Calculated properties

Formula; Case; Functional; Remark; Result
amorphous HfO2 (6.7 OH nm⁻²) with co-adsorbed WCl4 and Cl from WCl5 dissociation; reaction WCl4* + H2 → WHCl3* + HCl, 10 Pa gas pressure, 1.19 nm² cell; transition-state theory on r²SCAN+rVV10; "not checked against measurements; one patch of a glass that a learned potential made"; "common logarithm of k_des in s⁻¹ for the volatile product at 250 °C 10.9; log10 γ (γ = reaction probability per collision) at 250 °C -14.1"
a-SiO2 with a surface OH coverage of 4.1 per nm²; "reaction O-H* + Ru(EtCp)2 → O-Ru(EtCp)* + EtCpH (Ru(EtCp)2 = bis(ethylcyclopentadienyl)ruthenium) at a full inhibitor layer of (3-aminopropyl)triethoxysilane (bound by APTES + H* → SiC7H18NO2* + C2H6O; 1.4 per nm²), less one molecule per cell,, 10 Pa gas pressure, 1.45 nm² cell"; transition-state theory on r²SCAN+rVV10; "not checked against measurements; one patch of a glass that a learned potential made; the slab has a lower form; with estimated vibrations"; "common logarithm of k_des in s⁻¹ for the volatile product at 250 °C 5.8; log10 γ (γ = reaction probability per collision) at 250 °C -20.0"
bare Cu(111); "reaction C2F3O2* + H2 → CF3COOH + H* at a full inhibitor layer of CF3COOH (bound by CF3COOH → C2O2F3* + ½ H2; 6.1 per nm²), 1.48 nm² cell, gas at 10 Pa"; transition-state theory on r²SCAN+rVV10; this method missed its lab check on layers' densities and losses; "common logarithm of k_des in s⁻¹ for the volatile product at 250 °C 11.1; log10 γ (γ = reaction probability per collision) at 250 °C -9.5"
clean TiN(100); "reaction [C3H5O]* + Ru(tmm)(CO)3 → [C3H5O]Ru(tmm)(CO)2* + CO (Ru(tmm)(CO)3 = tricarbonyl(trimethylenemethane)ruthenium) at a full inhibitor layer of acetone (bound by acetone → C3H5O* + ½ H2; 3.4 per nm²), less one molecule per cell,, 10 Pa gas pressure, 1.78 nm² cell"; transition-state theory on r²SCAN+rVV10; "not checked against measurements; with estimated vibrations"; "common logarithm of k_des in s⁻¹ for the volatile product at 250 °C 12.8; log10 γ (γ = reaction probability per collision) at 250 °C -12.4"
a-Si3N4 with 4.3 NH2/nm² and 4.3 NH/nm²; "reaction C4H11O3Si* + H2O → Si(nBu)(OH)3 + OH* at a full inhibitor layer of butyltrihydroxysilane (bound by Si(nBu)(OH)3 + NH2* → SiC4H11O3* + NH3; 3.4 per nm²), 10 Pa gas pressure, 1.16 nm² cell"; transition-state theory on r²SCAN+rVV10; "this method missed its lab check on layers' densities and losses; its edge-sharing tetrahedra may be unusually reactive; one patch of a glass that a learned potential made; the slab has a lower form"; "common logarithm of k_des in s⁻¹ for the volatile product at 250 °C 8.7; log10 γ (γ = reaction probability per collision) at 250 °C -16.9"
bare ruthenium(0001); "reaction [C5H6O2]H* + Hf(NEtMe)4 → [C5H6O2]Hf(NEtMe)3* + HNEtMe (Hf(NEtMe)4 = tetrakis(ethylmethylamido)hafnium) at a full inhibitor layer of acetylacetone (enol) (bound by Hacac → C5H7O2* + ½ H2; 2.5 per nm²), 10 Pa gas pressure, 1.57 nm² cell"; transition-state theory on rev-vdW-DF2//r²SCAN+rVV10; "not checked against measurements; with estimated vibrations"; common logarithm of k_des in s⁻¹ for the volatile product at 250 °C 12.7
H–Si(110) (every top-layer Si singly H-terminated); reaction Mo(CO)6 → Mo(CO)5* + CO, 10 Pa gas pressure, 1.25 nm² cell; transition-state theory on optB88-vdW//r²SCAN+rVV10; not checked against measurements; common logarithm of k_des in s⁻¹ for the volatile product at 250 °C 12.7
hydroxylated monoclinic ZrO2(-111), with 4.5 bridging OH per nm², carrying the product of O-H* + MoO2(acac)2 → O-MoO2(acac)* + Hacac; reaction MoO2(acac)* + H2 → MoHO2* + Hacac, 1.33 nm² cell, gas at 10 Pa; transition-state theory on r²SCAN+rVV10; not checked against measurements; "common logarithm of k_des in s⁻¹ for the volatile product at 250 °C 10.7; log10 γ (γ = reaction probability per collision) at 250 °C -15.7"
a-Al2O3 with a surface OH coverage of 7.2 per nm²; "reaction O-H* + InCp → O-In* + CpH (InCp = (cyclopentadienyl)indium) at a full inhibitor layer of (dimethylamino)trimethylsilane (bound by SiMe3(NMe2) + H* → SiC3H9* + C2H7N; 2.7 per nm²), less one molecule per cell,, 10 Pa gas pressure, 1.11 nm² cell"; transition-state theory on r²SCAN+rVV10; "not checked against measurements; one patch of a glass that a learned potential made; the slab has a lower form; with estimated vibrations"; "common logarithm of k_des in s⁻¹ for the volatile product at 250 °C 11.6; log10 γ (γ = reaction probability per collision) at 250 °C -3.3"
disordered RuO2 layer on Ru(0001), with 3.8 OH per nm² (a model of ruthenium's native oxide); "reaction C6H6N* + H2 → aniline + H* at a full inhibitor layer of aniline (bound by aniline + OH* → C6H6N* + H2O; 3.8 per nm²), 1.57 nm² cell, gas at 10 Pa"; transition-state theory on r²SCAN+rVV10; "this method missed its lab check on layers' densities and losses; its electronic state is in doubt; one patch of a glass that a learned potential made"; "common logarithm of k_des in s⁻¹ for the volatile product at 250 °C 0.3; log10 γ (γ = reaction probability per collision) at 250 °C -7.5"
wurtzite ZnO(0001) surface hydroxylated with 5.6 OH/nm² at bridging sites; "reaction [C4H9S]* + MoO2Cl2 → Cl* + [C4H9S]MoO2Cl at a full inhibitor layer of butanethiol (bound by BuSH + OH* → C4H9S* + H2O; 5.5 per nm²), less one molecule per cell,, 10 Pa gas pressure, 1.44 nm² cell"; transition-state theory on optB88-vdW//r²SCAN+rVV10; "not checked against measurements; in the adsorbed product the ligand only bridges to the surface; other bonds change too; the polar slab has an unscreened field; the separated products may be too high; with estimated vibrations"; common logarithm of k_des in s⁻¹ for the volatile product at 400 °C 12.6
amorphous MoO3 with 4.1 OH per nm² (a model of molybdenum's native oxide); "reaction C4H9S* + H2 → BuSH + H* at a full inhibitor layer of butanethiol (bound by BuSH + OH* → C4H9S* + H2O; 4.1 per nm²), 1.46 nm² cell, gas at 10 Pa"; transition-state theory on HSE06-D3(BJ)//r²SCAN+rVV10; "r2SCAN+rVV10 missed its lab check on layers' densities and losses; one patch of a glass that a learned potential made"; common logarithm of k_des in s⁻¹ for the volatile product at 250 °C 12.7